{"compound": "clean NiSi(010) slab (Miller indices referred to the Pnma cell with b shortest)", "system": "Al atom (in C3H10AlN; bonded to H and N, and to Ni and Si of the surface) of reacted AlH3(NMe3) (split into C3H11AlN (on Ni and Si) and H (on Si)), at a coverage of 0.89/nm²", "method": "PBEsol ΔSCF on r²SCAN+rVV10 geometries", "remark": "not checked against measurements; the thin slab distorts; the surface is metastable, as it has a lower form; other products may be lower", "core-level Al 2p3/2 binding-energy shift (relative to Al bonded to 3 H and N in gaseous AlH3(NMe3), after adding the adsorbate-free surface's work function) [eV]": -0.18}
{"compound": "a-In-Ga-Zn-O (In:Ga:Zn = 1:3:6) containing an O_i defect", "system": "site where the 0 charge state forms a peroxide anion, one O coordinated to three Zn at 1.92, 1.95 and 2.24 Å, the other to two Zn at 1.98 and 2.10 Å", "method": "HISS", "remark": "a learned potential made the glass; not checked against measurements, and a related check on crystals missed; a single hole may be bound too weakly; one site in one model; includes a lasting rearrangement of the glass", "(-1/0) thermodynamic transition level below the conduction band edge [eV]": 0.81, "(-2/-1) thermodynamic transition level below the conduction band edge [eV]": 1.99, "(-1/0) thermodynamic transition level above the valence band edge [eV]": 2.96, "(-2/-1) thermodynamic transition level above the valence band edge [eV]": 1.78}
{"compound": "bare RuAl(110)", "system": "surface Ru atom (bonded to 6 Al and 4 Ru, and to Ti of the adsorbate; 0.2 Å below the adsorbate-free surface's top heavy atom) beside intact adsorbed TiCl4, coverage 1.00 per nm²", "method": "RPBE ΔSCF on r²SCAN+rVV10 geometries", "remark": "its lab check passed, but had no case like this; partly dissociated, with a bond stretched by over 18%; at best metastable, as a reacted form is lower", "Ru 3d5/2 core-level shift with respect to the substrate line [eV]": 0.44}
{"compound": "H-saturated Si(100)-(2×1) dimer surface, one H per dimer atom", "system": "reaction Si-H* + HfCl4 → Si-HfCl3* + HCl (ligand exchange on a hydrogen-ended surface), 1.18 nm² supercell", "method": "r²SCAN+rVV10", "remark": "not checked against measurements", "activation energy with respect to the adsorbed reactant [eV]": 1.70, "TS energy vs. separated reactants [eV]": 1.24, "ΔE‡_rev (adsorbed products) [eV]": 0.21, "max(Ej − Ei) over all states i and later states j of the reaction path, including the desorbed state [eV]": 1.89}
{"compound": "bare Ru(0001) versus methylated amorphous SiO2 (a model of SiOCH), with 2.8 Si-CH3 and 1.4 OH per nm²", "system": "initial uptake of bis(ethylcyclopentadienyl)ruthenium after the inhibitor 1,2,4-triazole (100 Pa; a full layer wherever it stays), precursor at 10 Pa", "method": "transition-state theory on optB88-vdW//r²SCAN+rVV10 (no better than guessing on published processes)", "remark": "r2SCAN+rVV10 missed its lab check on sticking probabilities; first steps on ideal surfaces, not a film's selectivity; one patch of a glass that a learned potential made; the limits are for a further step that takes 1 s or no time; the slab may have a lower form; this approach missed its lab check on selectivity; uptake on Ru(0001) is rough; uptake on SiOCH may be too high", "lower bound on the orders of magnitude by which uptake is faster on Ru(0001) than on SiOCH at 150 °C": 9.1, "upper limit of log10 of the uptake rate on Ru(0001) over that on SiOCH at 150 °C": 12.8}
{"compound": "α-quartz silicon dioxide", "space_group": "P3_221", "system": "substitutional Fe on the Si site, charge -1, spin 5/2, about C2 symmetry, nucleus: Si with 4 O at 1.58 to 1.63 Å, 3.14 Å from the atom with the most spin, mean of 2 alike", "method": "r²SCAN on HSE06 geometries", "remark": "the isotropic part lacks core polarization", "²⁹Si a_iso [MHz]": -6.07, "anisotropic HF interaction constant b for ²⁹Si (defined by A∥ = a + 2b) [MHz]": -0.74}
{"compound": "baddeleyite-type hafnium dioxide", "system": "Ru interstitial, μ_tot(q = 0) = 0 μB, μ_tot(q = -1) = 1 μB, q = 0 in a metastable atomic configuration", "method": "HISS", "remark": "a lower electronic state was found; one charge is never the lowest (negative U); such values missed their lab check", "vertical optical ionization energy, electron to the conduction band, initial charge state -1 [eV]": 3.01}
{"compound": "bare TiN(100) vs. amorphous SiO2 (4.1 OH nm⁻²)", "system": "initial uptake of tricarbonyl(cycloheptatriene)molybdenum after the inhibitor acetic acid (100 Pa; a full layer wherever it stays), P_prec = 10 Pa", "method": "transition-state theory on r²SCAN+rVV10 (no better than guessing on published processes)", "remark": "this method missed its lab check on sticking probabilities; first steps on ideal surfaces, not a film's selectivity; one patch of a glass that a learned potential made; the slab has a lower form; this approach missed its lab check on selectivity; uptake on SiO2 may be too high; uptake on TiN(100) may be too low", "log10 of the uptake rate ratio, TiN(100) versus SiO2, 150 °C": -32.4, "log10 of the uptake rate ratio, TiN(100) versus SiO2, 250 °C": -26.6}
{"compound": "organosilicate glass (SiCOH) with CH3/Si = 1 (Si22C22O33H66 model)", "system": "one CO molecule, transition state with closest guest–host pair C···H at 2.55 Å, in one cell's bottleneck centred 1.36 Å from the nearest atom of the glass without the guest", "method": "r²SCAN+rVV10", "remark": "the glass is a bond-switching model; a lower path may be missing; the top is approximate, as no saddle converged", "rigid-host harmonic ω_max of the guest [cm^-1]": 2180, "ω_harm of the guest (2nd highest mode, fixed host) [cm^-1]": 150, "3rd highest harmonic vibrational wavenumber of the guest in the rigid glass [cm^-1]": 140, "4th highest guest harmonic frequency in the frozen-host approximation [cm^-1]": 130, "5th highest guest harmonic frequency in the frozen-host approximation [cm^-1]": 100}
{"compound": "low-k OSG Si-O scission by OH⁻(aq) with N(CH3)4⁺(aq) (cluster model Si(CH3)(OH)2-OSiH3)", "system": "3 extra explicit H2O, [preassociated etchant] = 1 M, associative mechanism", "method": "PBE0-D3(BJ)/SMD//B3LYP-D4", "remark": "this method missed its lab check; the change with temperature is unreliable", "log₁₀(k_TST/s⁻¹) per bond (80 °C, [preassociated etchant] = 1 M)": 2.8}
{"compound": "Ag single atom + V_S(top) in free-standing 1T-ZrS2 monolayer", "method": "rev-vdW-DF2 on r²SCAN+rVV10 geometries", "remark": "the same calculation in r2SCAN+rVV10 missed its lab check", "adsorption energy at the most stable site, relative to the isolated atom (positive = bound) [eV]": 2.60, "transition-state energy relative to the isolated atom, for passage through the sheet [eV]": 0.15, "energy at the most stable site relative to an adatom on the pristine sheet [eV]": -1.11, "relative energy of the pass-through transition state (zero: adatom on pristine sheet) [eV]": 1.64}
{"compound": "a shorted capacitor of wurtzite AlN (0001) between Ni-ended NiAl(001) electrodes", "system": "8 cation planes thick, CsCl-type NiAl strained to fit the film, abrupt single-domain model", "method": "PBEsol on r²SCAN+rVV10 geometries", "remark": "not checked against measurements; the electrode is strained by up to 6.0%", "out-of-plane electric field Ez inside the film (negative if antiparallel to P) [MV/cm]": -3.2}
{"compound": "hydroxyl-terminated bixbyite Y2O3(111) with 3.1 bridging OH groups per square nanometer", "system": "surface Y atom (bonded to 5 O; 1.4 Å below the adsorbate-free surface's top heavy atom) beside the adsorbed product of the step O-H* + HfCl4 → O-HfCl3* + HCl, at a coverage of 0.52/nm²", "method": "PBEsol ΔSCF on r²SCAN+rVV10 geometries", "remark": "its lab check passed, but had no case like this; the product may have lower forms; less sure for a transition metal in a compound", "Y 3d5/2 core-level shift with respect to the substrate line [eV]": 0.33}
{"compound": "reaction Si(CH3)(N(C(CH3)(NCH3))(CH3))* → Me-amd* + SiCH3* on Ni(111)", "system": "Me-amd: N,N'-dimethylacetamidinate", "method": "harmonic transition-state theory on rev-vdW-DF2", "remark": "this method missed its lab check on barriers", "log10(k1/s⁻¹), forward step, T = 200 °C": 10.8, "log10(k1/s⁻¹), forward step, T = 300 °C": 11.1, "log10(k1/s⁻¹), forward step, T = 400 °C": 11.4, "log10 kb (s⁻¹ per site, unit coverages) at 300 °C": 8.8}
{"compound": "amorphous InGaZnO4 of low density (5.24 g/cm³)", "system": "O atom (bonded to 2 Ga and 1 Zn; 3.86 Å from the defect) at an O vacancy (charge +2; the missing O was bonded to 1 In, 1 Ga and 1 Zn; nearest metals In at 2.6 Å, Zn at 2.9 Å and Zn at 3.4 Å)", "method": "r2SCAN meta-GGA", "remark": "such values missed their lab check; a learned potential made the glass; includes a lasting rearrangement of the glass", "oxygen-17 quadrupolar coupling C_Q [MHz]": 5.23, "EFG tensor asymmetry": 0.37}
{"compound": "clean Cu(111)", "system": "Si atom (bonded to 3 H and N) of intact adsorbed trisilylamine, at a coverage of 1.14/nm²", "method": "RPBE ΔSCF on r²SCAN+rVV10 geometries", "remark": "its lab check passed, but had no case like this", "Si 2p3/2 XPS peak position on a Fermi-referenced binding-energy scale calibrated with one measured line [eV]": 101.09}